Computed values

gas-phase reaction TiI3 → TiI2 + I
functional: a collision-limit estimate on r2SCAN-D4//PBE0-D3(BJ)
remark: not checked against measurements
log10 of an upper bound on the high-pressure rate constant in s⁻¹ (200 °C): -16.5
log10 of an upper bound on the high-pressure rate constant in s⁻¹ (300 °C): -10.8
log10 of an upper bound on the high-pressure rate constant in s⁻¹ (400 °C): -6.7

formation of SiH* and Me-amd* from SiHN(C(CH₃)(NCH₃))(CH₃)* on the Ni-terminated (100) facet of δ-Ni₂Si (indexed with b < a < c), Me-amd: N,N'-dimethylacetamidinate
functional: optB88-vdW//rev-vdW-DF2
remark: the same calculation in rev-vdW-DF2 missed its lab check
activation barrier from the adsorbed reactant: 0.65 eV

cubic PtCaSi [P2₁3, #198], crystal structure from r2SCAN
functional: PBEsol
ballistic conductance per area (across the (001) plane): 0.189 ×10¹⁵ S/m²
ballistic conductance per area (across the (110) plane): 0.204 ×10¹⁵ S/m²
ballistic conductance per area (across the (111) plane): 0.212 ×10¹⁵ S/m²

*CHCHCHCO → *CHCHCHC + *O over Cu(111)
functional: harmonic transition-state theory on rev-vdW-DF2
remark: this method missed its lab check on barriers
log10 of the forward rate constant in s⁻¹ (200 °C): -3.0
log10 of the forward rate constant in s⁻¹ (300 °C): -0.2
log10 of the forward rate constant in s⁻¹ (400 °C): 1.8
log10 of the backward rate constant in s⁻¹ (300 °C, per site at unit coverages): 6.0

orthorhombic CoWB [Pnma, #62], after r2SCAN structural relaxation, unit cell with b < a < c
functional: LAK
product ρλ of resistivity and mean free path (constant mean free path, along a): 53.0 ×10⁻¹⁶ Ω m²
product ρλ of resistivity and mean free path (constant mean free path, along b): 27.1 ×10⁻¹⁶ Ω m²
product ρλ of resistivity and mean free path (constant mean free path, along c): 45.6 ×10⁻¹⁶ Ω m²
product ρλ of resistivity and mean free path (constant mean free path, from the conductivity's mean over directions): 38.6 ×10⁻¹⁶ Ω m²

a 5-atom Cu cluster on TiN(111), with a full layer of NH in the places of the next N, unreacted with the surface
functional: r2SCAN+rVV10
remark: this method missed its lab check; a lower flat form between the capping groups may have been missed; an idealized termination
energy of the heaped or upright form less the flat-lying form: -1.62 eV

gas-phase reaction ReO3Me + H2O → ReO3(OH) + CH4
functional: r2SCAN-D4//PBE0-D3(BJ)
remark: not checked against measurements; the barrier from the reactants' complex may be much higher
activation enthalpy at 298 K (one step, from separated reactants): 122.6 kJ/mol

reaction NiCp(NO)* + O* → Ni(cyclo[CCHCHCHCH])(NO)* + OH* on Ni(111)
functional: rev-vdW-DF2
C-H distance in the transition state (breaking bond): 1.52 Å
H-O distance in the transition state (forming bond): 1.15 Å
magnitude of the transition state's imaginary frequency (rigid slab): 1124 cm-1
net Bader charge on the adsorbate in the transition state: -1.31 e
zero-point correction to the forward barrier: -0.18 eV

isolated Mo adatom on Co(0001) at an A step (square microfacet)
functional: RPBE
remark: the same calculation in r2SCAN+rVV10 missed its lab check on metal adatoms; functionals disagree on its spin
adsorption energy at the step's foot, from the free atom (negative if bound): -4.232 eV

CH3C(C)C(CH2)(CH3)O adsorbed on Ru(0001)
functional: r2SCAN+rVV10//rev-vdW-DF2
remark: the same calculation in rev-vdW-DF2 missed its lab check
formation energy (against CH4(g), H2O(g) and H2(g)): 4.72 eV

amorphous InGaZnO4 (cooled at 3 K/ps), O atom (bonded to 3 In and 1 Ga; 3.22 Å from the defect) at interstitial H (charge +1; as a hydroxyl; nearest metals Zn at 2.4 Å, Zn at 2.5 Å, In at 2.6 Å, In at 2.8 Å and Ga at 3.3 Å)
functional: r2SCAN
remark: not checked against measurements; a learned potential made the glass; without the cell's charged background, about 0.2 eV higher per unit of positive charge; with the core hole its sign may differ
initial-state O 1s binding-energy shift (relative to its element's mean in the defect-free film): 0.36 eV
initial-state O 1s binding-energy shift (relative to the same atom without the defect): 0.15 eV

vacuum-separated HfO₂ (100) slab containing 2 cation planes and constructed from the antipolar orthorhombic structure (space group Pbca), bare slab, Miller indices for a 10.0 × 5.2 × 5.0 Å cell
functional: one-shot HSE06 on r2SCAN+rVV10 orbitals and geometries
remark: not checked against measurements; the k-mesh can miss a band edge
electron affinity (from the bulk band edge, mean of both faces): 2.12 eV

antipolar Pbca-HfO₂ with 6.25% of the host cations replaced by scandium and 1.56% of the oxygen sites left vacant to compensate, on a (001) polar-phase template at -3% epitaxial strain, in its own energetically favored orientation, one Hf₃₀Sc₂O₆₃ quasirandom configuration
functional: HSE06 on r2SCAN+rVV10 geometries
remark: not checked against measurements
energy relative to the polar Pca21 film: -94.3 meV per formula unit

pyrrole adsorbed on hydroxylated α-Al2O3(0001), with 15.3 bridging OH per nm², molecularly adsorbed at 0.73 per nm²
functional: r2SCAN+rVV10
remark: not checked against measurements
adsorption energy (negative if bound): -0.66 eV

gaseous HfH(vinyl)3, name: hydridotrivinylhafnium
functional: ωB97M-V//ωB97X-D3(BJ)
Hf 5d share of the extra electron's orbital in the rearranged anion: 58 %
C 2p share of the extra electron's orbital in the rearranged anion: 36 %
share of the extra electron's orbital in the rearranged anion that lies outside the free atoms' occupied shells: 5 %
root-mean-square radius of the extra electron's orbital in the rearranged anion: 2.4 Å

the gas-phase dissociative ionization e⁻ + Me-amd → CH3NC(CH3)NCH2 + H⁺ + 2 e⁻, parent molecule: the neutral radical of the N,N'-dimethylacetamidinato ligand
functional: ωB97M-V//ωB97X-D3(BJ)
remark: not checked against measurements
thermochemical threshold energy at 0 K: 15.18 eV

tetragonal GeSi₃ [P4̄m2, #115], Sr incorporated on the Si sublattice, ordered alloy, Wyckoff 2g, site coordination 2 Si + 2 Ge, d_avg = 2.38 Å
functional: HSE06
distance from the Sr atom to its nearest neighbour, Si (charge +1): 2.90 Å
displacement of the Sr atom from the lattice site (charge +1): 1.06 Å
distance from the Sr atom to its nearest neighbour, Si (charge 0): 2.93 Å
displacement of the Sr atom from the lattice site (charge 0): 1.07 Å
distance from the Sr atom to its nearest neighbour, Ge (charge -1): 3.00 Å
displacement of the Sr atom from the lattice site (charge -1): 1.04 Å

NiAs-type NiBi [P63/mmc], r2SCAN structure
functional: HSE06 + Boltzmann transport with a constant mean free path
remark: the same calculation in r2SCAN missed its lab check
ordinary weak-field Hall coefficient at 295 K (negative if electron-like) (field along a): -0.686 ×10⁻¹⁰ m³/C
ordinary weak-field Hall coefficient at 295 K (negative if electron-like) (field along c): -1.75 ×10⁻¹⁰ m³/C
ordinary weak-field Hall coefficient at 295 K (negative if electron-like) (averaged over directions): -1.04 ×10⁻¹⁰ m³/C

t-phase (P42/nmc) ZrO₂ with La and Ce dopants on 6.25% and 3.12% of the cation sites and compensating vacancies on 1.56% of the O sublattice, fully relaxed, single Zr₂₉La₂CeO₆₃ SQS
functional: LDA
remark: not checked against measurements
shortest edge of the pseudocubic cell: 5.079 Å
middle edge of the pseudocubic cell: 5.096 Å
longest edge of the pseudocubic cell: 5.127 Å

tetragonal MoSi₂ [I4/mmm, #139], C11b crystal, pulled along [100], hydrostatic confining pressure held at 8 GPa, other stresses relaxed, stress and strain exclude the hydrostatic preload
functional: r2SCAN
remark: past the first instability in r2SCAN
transverse strain (along [010], at 15% tensile strain): -3.8 %
transverse strain (along [010], at 16% tensile strain): -4.1 %
transverse strain (along [010], at 17.5% tensile strain): -5.3 %
transverse strain (along [010], at 20% tensile strain): -8.4 %

amorphous Ga-Zn oxide (Ga:Zn = 1:1), O atom (neighbours Ga at 1.84 Å (which has 3 O), Ga at 1.87 Å (4 O), Zn at 2.09 Å (5 O); 2.57 Å from the defect) at an O vacancy (charge +1; the missing O was bonded to 2 Ga and 2 Zn; nearest metals Zn at 1.9 Å, Ga at 2.0 Å, Ga at 2.5 Å, Zn at 2.6 Å and Zn at 3.1 Å)
functional: HSE06 on r2SCAN geometries
remark: a learned potential made the glass; this form is never the stable one in HSE06
net s spin on the atom (in its PAW sphere): 0.007 electrons
net p spin on the atom (in its PAW sphere): 0.036 electrons

gaseous Ni(EtCp)2, name: bis(ethylcyclopentadienyl)nickel
functional: ωB97M-V without VV10//ωB97X-D3(BJ)
remark: not checked against measurements
mean static electronic polarizability: 26.2 Å³

bare Cu(111) surface versus a methylated amorphous SiO₂ surface used to model SiOCH, with 2.8 Si-CH₃ and 1.4 OH per nm², initial uptake of bis(ethylcyclopentadienyl)ruthenium after the inhibitor methanethiol (100 Pa; a layer with a one-molecule gap in each cell wherever it stays), partial pressure of the precursor: 10 Pa
functional: transition-state theory on optB88-vdW//r2SCAN+rVV10 (no better than guessing on published processes)
remark: r2SCAN+rVV10 missed its lab check on sticking probabilities; first steps on ideal surfaces, not a film's selectivity; one patch of a glass that a learned potential made; the limits are for a further step that takes 1 s or no time; the slab may have a lower form; this approach missed its lab check on selectivity
lower limit of log10 of the uptake rate on Cu(111) over that on SiOCH (150 °C): -2.1
upper limit of log10 of the uptake rate on Cu(111) over that on SiOCH (150 °C): 1.6

Rh(111) with adsorbed NHNH
functional: detailed balance with unit sticking on RPBE//rev-vdW-DF2
remark: the same calculation in rev-vdW-DF2 missed its lab check on binding energies
log10 of the desorption rate constant in s⁻¹ (200 °C): 6.2
log10 of the desorption rate constant in s⁻¹ (300 °C): 8.1
log10 of the desorption rate constant in s⁻¹ (400 °C): 9.3